r2SCAN+rVV10 run on isolated slab with 6 metal-atom layers built from bulk P21/c ZrO2 in the (010) orientation, 1 × (2 N replacing 3 O) per surface in a 27 Å² cell (remark: not checked against measurements) finished: surface stress component parallel to the 5.13 Å lattice vector (positive = tensile) = -0.73 N/m, τ⊥ (surface stress normal to the 5.13 Å cell edge, tension positive) = 1.61 N/m, magnitude of the surface stress fxy (x along the 5.13 Å cell edge) = 1.18 N/m